Simulation summary

CsNaCd2S3 (R3m, No. 160)
functional: HSE06 hybrid DFT
net spin moment: 0.00 μ_B/atom

lithium aluminum selenide (Pna21, No. 33)
functional: r2SCANh
net spin moment: 0.00 μ_B/atom

Rh3Zn (Pm-3m, No. 221)
functional: r2SCAN meta-GGA
net spin moment: 0.00 μ_B/atom

Mn6Sb2Se3 (R3m, No. 160)
functional: r2SCAN+rVV10
net spin moment: 0.01 μ_B/atom

Li3Sc(BO3)2 (P21/c, No. 14)
functional: r2SCAN meta-GGA
net spin moment: 0.00 μ_B/atom

AgBe3S4 (P-4m2, No. 115)
functional: r2SCAN+rVV10
net spin moment: 0.00 μ_B/atom

CePO (Cmce)
functional: r2SCAN+rVV10
net spin moment: 0.00 μ_B/atom

Ni6Zn2CN (P4/mmm, No. 123)
functional: r2SCAN meta-GGA
net spin moment: 0.00 μ_B/atom

EuCO3 (R32)
functional: r2SCAN+rVV10
net spin moment: 1.40 μ_B/atom

CdAu2I4 (I41/a, No. 88)
functional: DFT (PBE)
net spin moment: 0.00 μ_B/atom

PaPtP (P-6m2, No. 187)
functional: r2SCAN meta-GGA
net spin moment: 0.00 μ_B/atom

AgFeTiS4 (Imma, No. 74)
functional: r2SCAN meta-GGA
net spin moment: 0.00 μ_B/atom

Cs2AgCl4 (I4/mmm, No. 139)
functional: r2SCAN+rVV10
net spin moment: 0.00 μ_B/atom

CaMgFe4P4 (P4/mmm, No. 123)
functional: r2SCAN+rVV10
net spin moment: 0.00 μ_B/atom

Ba2MgBe3P4 (C222)
functional: r2SCAN+rVV10
net spin moment: 0.00 μ_B/atom

SiO2N (R3, No. 146)
functional: r2SCAN meta-GGA
net spin moment: 0.00 μ_B/atom